Calculated properties

We ran r2SCAN with HSE06 band edges on KCuZrSe3 (Cmcm) (remark: only lower bounds) and found that its p-type Fermi-level pinning energy relative to the valence band maximum is -0.62 eV and its n-type doping limit below the CBM is -0.07 eV.

We ran r2SCAN with HSE06 band edges on Sr2BiScO6 (P21/c) and found that its p-type Fermi-level pinning energy relative to the valence band maximum is 1.39 eV and its n-type doping limit below the CBM is 1.00 eV.

We ran r2SCAN with HSE06 band edges on tetragonal Er2Ge2O7 and found that its p-type Fermi-level pinning energy relative to the valence band maximum is 1.36 eV and its n-type doping limit below the CBM is 0.85 eV.

We ran r2SCAN with HSE06 band edges on anorthite (CaAl2Si2O8) (P-1) (remark: only lower bounds) and found that its p-type Fermi-level pinning energy relative to the valence band maximum is 2.40 eV and its n-type doping limit below the CBM is 1.00 eV.

When NaBa3TaO6 (R-3c) is calculated with r2SCAN with HSE06 band edges, the p-type Fermi-level pinning energy relative to the valence band maximum is 0.82 eV and the n-type doping limit below the CBM is 0.14 eV.

We ran r2SCAN with HSE06 band edges on La4Si2O7Se3 (I41/amd) (remark: only lower bounds) and found that its p-type Fermi-level pinning energy relative to the valence band maximum is 0.30 eV and its n-type doping limit below the CBM is 0.76 eV.

When ordered CdSe0.5S0.5 (P3m1) is calculated with r2SCAN+rVV10 with HSE06 band edges, the p-type Fermi-level pinning energy relative to the valence band maximum is -0.19 eV and the n-type doping limit below the CBM is -0.82 eV.

When As2Se2S (C2/m) is calculated with r2SCAN+rVV10 with HSE06 band edges, the p-type Fermi-level pinning energy relative to the valence band maximum is -0.05 eV.

We ran r2SCAN with HSE06 band edges on KBi2CuS4 (Cmc21) (remark: only lower bounds) and found that its p-type Fermi-level pinning energy relative to the valence band maximum is 0.58 eV and its n-type doping limit below the CBM is 0.38 eV.

When CaIr2P2 (P3221) is calculated with r2SCAN with HSE06 band edges, the p-type Fermi-level pinning energy relative to the valence band maximum is -1.17 eV and the n-type doping limit below the CBM is -0.45 eV.

We ran r2SCAN with HSE06 band edges on CaSnF6 (R-3) (remark: only lower bounds) and found that its p-type Fermi-level pinning energy relative to the valence band maximum is 1.10 eV and its n-type doping limit below the CBM is 1.09 eV.

We ran r2SCAN with HSE06 band edges on zinc-blende CdS and found that its p-type Fermi-level pinning energy relative to the valence band maximum is -0.05 eV and its n-type doping limit below the CBM is -0.96 eV.